Computed values

The 121Sb Mössbauer parameters of rhombohedral PbSb₂Te₄ in R-3m, no. 166 was studied in r²SCAN+rVV10, where its quadrupole coupling eQV_zz at the Sb site equals 0.20 mm/s, its EFG tensor eigenvalue V_zz for Sb equals -0.46 ×10²¹ V/m² and its η_Q(Sb) equals 0.00.

The 189Os Mössbauer spectrum of Sc4OsCu2Ga in R-3m was studied in DFT (r2SCAN), where its quadrupole coupling eQV_zz at the Os site equals 0.26 mm/s, its EFG tensor eigenvalue V_zz for Os equals 0.36 ×10²¹ V/m² and its η_Q(Os) equals 0.00.

Within r²SCAN+rVV10, the 189Os Mössbauer parameters of monoclinic Br₄I₂OsTl₂ in C2/m, no. 12 is found to have a quadrupole coupling eQV_zz at the Os site of 23.04 mm/s, an EFG tensor eigenvalue V_zz for Os of 32.3 ×10²¹ V/m² and a η_Q(Os) of 0.10.

The 189Os Mössbauer parameters of rhombohedral MnOs₃Zr₂ in R-3m, no. 166 was studied in DFT (r2SCAN), where its quadrupole coupling eQV_zz at the Os site equals -16.23 mm/s, its EFG tensor eigenvalue V_zz for Os equals -22.8 ×10²¹ V/m² and its η_Q(Os) equals 0.53.

The 189Os Mössbauer parameters of 6H perovskite Ba₃NaO₉Os₂ was studied in DFT (r2SCAN), where its quadrupole coupling eQV_zz at the Os site equals -3.83 mm/s, its EFG tensor eigenvalue V_zz for Os equals -5.38 ×10²¹ V/m² and its η_Q(Os) equals 0.00.

Within DFT (r2SCAN), the 189Os Mössbauer spectrum of YbOsF6 in Fm-3m is found to have a quadrupole coupling eQV_zz at the Os site of -22.27 mm/s, an EFG tensor eigenvalue V_zz for Os of -31.3 ×10²¹ V/m² and a η_Q(Os) of 0.78.

The 121Sb Mössbauer parameters of hexagonal MnSb₂Y₆ in P-62m, no. 189 was studied in r²SCAN+rVV10, where its quadrupole coupling eQV_zz at the Sb site equals -0.48 mm/s and its EFG tensor eigenvalue V_zz for Sb equals 1.11 ×10²¹ V/m².

The 189Os Mössbauer parameters of rhombohedral Cs₂O₁₂OsU₃ in R-3m, no. 166 was studied in DFT (r2SCAN), where its quadrupole coupling eQV_zz at the Os site equals 0.87 mm/s, its EFG tensor eigenvalue V_zz for Os equals 1.22 ×10²¹ V/m² and its η_Q(Os) equals 0.62.

Within DFT (r2SCAN), the 189Os Mössbauer parameters of monoclinic EuO₈Os₂Tl in C2/c, no. 15 is found to have a quadrupole coupling eQV_zz at the Os site of 20.68 mm/s, an EFG tensor eigenvalue V_zz for Os of 29.0 ×10²¹ V/m² and a η_Q(Os) of 0.51.

Within r²SCAN+rVV10, the 189Os Mössbauer parameters of triclinic F₇OsPb in P-1, no. 2 is found to have a quadrupole coupling eQV_zz at the Os site of 2.56 mm/s, an EFG tensor eigenvalue V_zz for Os of 3.59 ×10²¹ V/m² and a η_Q(Os) of 0.11.

The 189Os Mössbauer spectrum of CsPaOsO6 in Imma was studied in DFT (r2SCAN), where its quadrupole coupling eQV_zz at the Os site equals -12.30 mm/s, its EFG tensor eigenvalue V_zz for Os equals -17.3 ×10²¹ V/m² and its η_Q(Os) equals 0.35.

Within DFT (r2SCAN), the 189Os Mössbauer parameters of trigonal BiO₆OsSc in P-31c, no. 163 is found to have a quadrupole coupling eQV_zz at the Os site of -0.17 mm/s, an EFG tensor eigenvalue V_zz for Os of -0.25 ×10²¹ V/m² and a η_Q(Os) of 0.00.

The 189Os Mössbauer spectrum of Ta2OsB2 in P4/mnc was studied in DFT (r2SCAN), where its quadrupole coupling eQV_zz at the Os site equals -4.92 mm/s, its EFG tensor eigenvalue V_zz for Os equals -6.91 ×10²¹ V/m² and its η_Q(Os) equals 0.00.

The 189Os Mössbauer parameters of trigonal FeO₆OsRb in P312, no. 149 was studied in DFT (r2SCAN), where its quadrupole coupling eQV_zz at the Os site equals -9.07 mm/s, its EFG tensor eigenvalue V_zz for Os equals -12.7 ×10²¹ V/m² and its η_Q(Os) equals 0.01.

Within DFT (r2SCAN), the 189Os Mössbauer parameters of orthorhombic B₂Os₂Th in Fddd, no. 70 is found to have a quadrupole coupling eQV_zz at the Os site of 23.46 mm/s, an EFG tensor eigenvalue V_zz for Os of 32.9 ×10²¹ V/m² and a η_Q(Os) of 0.26.

The 189Os Mössbauer parameters of orthorhombic OsSc₃Zn₂ in Cmmm, no. 65 was studied in DFT (r2SCAN), where its quadrupole coupling eQV_zz at the Os site equals -9.58 mm/s, its EFG tensor eigenvalue V_zz for Os equals -13.4 ×10²¹ V/m² and its η_Q(Os) equals 0.87.